Computed values

| crystal | symmetry | system | method | volume [Å³ per atom] |
|---|---|---|---|---|
| CGe | R-3m | under 4.5 GPa pressure | PBE+D3(BJ) | 14 |